Calculated properties

fluorinated monoclinic HfO2(-111), with 18.3 F per nm², surface F atom (bonded to 2 Hf; 0.4 Å below the adsorbate-free surface's top heavy atom; one of 2 alike) beside adsorbed atomic O, coverage 0.76 per nm²; HSE06 ΔSCF on r²SCAN+rVV10 geometries (remark: its lab check passed, but had no case like this; the surface is metastable, as it has a lower form; a bond of the surface opens); core-level F 1s binding energy (from the vacuum level of the adsorbate-free surface, calibrated to one measured line) 692.13 eV
Si–O bond scission in SiF₃-OSi(OH)₃, a molecular model of SiO₂, via acidic hydrolysis with H₃O⁺ in water, 1 extra explicit H2O, 1 M etchant, associative mechanism; DLPNO-CCSD(T)/CBS//B3LYP-D4 plus ωB97M-V/SMD solvation (remark: this method missed its lab check; with so few waters the separated reactants lie too high, so the etchant seems too reactive); Gibbs energy of the product complex relative to the separated reactants (25 °C) 54.4 kJ/mol
alpha-quartz SiO₂ in P3₂21, Kᵢ–B_{Si} pair, ground-state configuration in each charge state; hybrid DFT (HSE06) (remark: the supercell may bias an open shell's anisotropy; not checked against measurements); slope of the formation energy with tensile biaxial strain in the (001) plane (charge +1, Fermi level at the valence band top) -127 meV/%; slope of the formation energy with tensile strain under uniaxial stress along [100] (charge +1, Fermi level at the valence band top, minimum over orientations) -110 meV/%; slope of the formation energy with tensile strain under uniaxial stress along [100] (charge +1, Fermi level at the valence band top, maximum over orientations) 6 meV/%
amorphous In-Ga-Zn oxide (In:Ga:Zn = 3:1:1), O atom (neighbours Ga at 1.93 Å (which has 5 O), In at 2.07 Å (6 O), In at 2.19 Å (6 O)), defect-free, quenched sample 7, 1 eV broadening, energy scale calibrated to ZnO's measured peak; LAK with a full core hole on r²SCAN geometries (remark: not checked against measurements; a learned potential made the glass); peak cross-section of the O K-edge absorption (1st of 4 peaks) 0.94 Mb; peak cross-section of the O K-edge absorption (2nd of 4 peaks) 0.68 Mb; peak cross-section of the O K-edge absorption (3rd of 4 peaks) 0.57 Mb; peak cross-section of the O K-edge absorption (4th of 4 peaks) 0.49 Mb
W(110), with half a layer of O in threefold hollows (2×1), reacted HfCl4 (split into Cl3Hf (on O and W) and Cl (on W)), coverage 0.88 per nm²; r²SCAN on r²SCAN+rVV10 geometries (remark: other products may be lower); work function with the adsorbate 5.24 eV
Si-Sn co-doped m-HfO₂ (P21/c), 6.25 cat% Si and 6.25 cat% Sn, relaxed lattice parameters and positions (zero stress), one Hf₂₈Si₂Sn₂O₆₄ SQS, no configurational averaging; hybrid DFT (HSE06) (remark: not checked against measurements); shortest edge of the pseudocubic cell 5.094 Å; middle edge of the pseudocubic cell 5.099 Å; longest edge of the pseudocubic cell 5.353 Å
InSb (F-43m) with Cd replacing 6.25% of the In atoms (9.0×10²⁰ cm⁻³), neutral dopants in a periodic supercell, lattice constants fixed at the undoped r2SCAN+rVV10 values, without SOC; HSE06 on r²SCAN geometries (remark: not checked against measurements); number of free holes per dopant 1; calculated band gap of the undoped host 0.315 eV
layered hexagonal (held flat) AlN with Ca on 12.5% of the cation sites and compensating vacancies on 4.17% of the N sites, stress-free, one quasi-random Al42Ca6N46 cell; r²SCAN+rVV10 (remark: not checked against measurements); energy relative to the wurtzite phase 182.8 meV per formula unit
PtSi in Pnma, structure type MnP, b < a < c, shear plane (010), shear direction [100], all other σij = 0; DFT (r2SCAN) (remark: in r2SCAN the structure is unstable, or nearly so, even before it's strained; the structure may change to another form before the highest stress); strain normal to the plane (at 30.6% shear strain) 1.9 %; strain normal to the plane (at 31.5% shear strain) 1.8 %; strain normal to the plane (at 35% shear strain) 1.8 %; strain normal to the plane (at 38.5% shear strain) 2.6 %; strain normal to the plane (at 42% shear strain) 4.1 %
reaction Hf(N(CH3)2)4(NH2)* + H* → Hf(N(CH3)2)3(NH2)* + HN(CH3)2* on Hf/N-terminated HfN(100); harmonic transition-state theory on rev-vdW-DF2 (remark: this method missed its lab check on barriers; a much lower path may exist); log10 of the forward rate constant in s⁻¹ (200 °C, per site at unit coverages) -7.6; log10 of the forward rate constant in s⁻¹ (300 °C, per site at unit coverages) -3.9; log10 of the forward rate constant in s⁻¹ (400 °C, per site at unit coverages) -1.4; log10 of the backward rate constant in s⁻¹ (300 °C, per site at unit coverages) -3.4
diamond cubic Si, Fᵢ–Ge_{Si} pair, M_tot = 1 μ_B at q = 0, M_tot = 0 μ_B at q = -1, metastable state at q = 0; HISS (remark: one charge is never the lowest (negative U); the pair isn't bound at some charges; this method missed its lab check); transition level above valence band (0/-1) 0.18 eV; transition level below conduction band (0/-1) 1.24 eV
hydroxylated α-Al₂O₃ (0001) facet with bridge-bonded OH at a surface concentration of 15.3/nm², N atom (in a molecule with no bond to the surface; bonded to 2 C and Si; one of 2 alike) of intact adsorbed SiH2(NEt2)2, coverage 0.73 × 10¹⁴ cm⁻²; PBEsol ΔSCF on r²SCAN+rVV10 geometries (remark: its lab check passed, but had no case like this); core-level N 1s binding energy (from the vacuum level of the adsorbate-free surface, calibrated to one measured line) 402.80 eV
Al(111) (clean surface), C atom (bonded to 2 O, and to Al of the surface) of intact adsorbed CO2, coverage 0.91 × 10¹⁴ cm⁻²; PBEsol ΔSCF on r²SCAN+rVV10 geometries (remark: not checked against measurements; at best metastable, as a reacted form is lower); core-level C 1s binding-energy shift (relative to C bonded to 2 O in gaseous CO2, after adding the adsorbate-free surface's work function) -7.27 eV
AlN(101̄0) with 1 ML OH atop surface Al and 1 ML H atop surface N (one per site), band of the antisymmetric Si-C stretch of CH3 bonded to Si (mixed with the rock of CH3 bonded to Si; 2 modes per cell) at the reacting site after the step O-H* + SiMe3(NMe2) → O-SiMe3* + HNMe2, cell area 0.9 nm²; rev-vdW-DF2 (remark: not checked against measurements; the product may have lower forms); infrared intensity (per cell, field normal to the surface) 0.0 km/mol
Ga vacancy near the interface of coherently strained In₀.₅Ga₀.₅As on InP(001), 5.2 Å from interface 1 on the In₀.₅Ga₀.₅As side, site with 4 As neighbors; HISS (remark: one site in one model; one charge is only metastable; the defect moves or rebonds away from this site; not converged with the cell's size; the same calculation in HSE06 missed its lab check); transition level above valence band of In0.5Ga0.5As (+2/+1) -0.37 eV; transition level above valence band of In0.5Ga0.5As (+1/0) 1.15 eV
short-circuited Rh/o-Hf₀.₅Zr₀.₅O₂/Rh heterostructure (polar Pca2_1 phase, all layers (111)-oriented), 6 cation planes thick, ordered alloy, fcc Rh strained to fit the film, abrupt single-domain model, polarization counted from cubic fluorite, with 1/2 N added for each outermost cation at its top interface, polarized toward the top interface, planes counted from the interface that the polarization points away from; r²SCAN+rVV10 (remark: not checked against measurements); out-of-plane polar cation-anion offset in cation plane 1 0.15 Å; out-of-plane polar cation-anion offset in cation plane 2 0.19 Å; out-of-plane polar cation-anion offset in cation plane 3 0.19 Å; out-of-plane polar cation-anion offset in cation plane 4 0.18 Å; out-of-plane polar cation-anion offset in cation plane 5 0.19 Å; out-of-plane polar cation-anion offset in cation plane 6 0.23 Å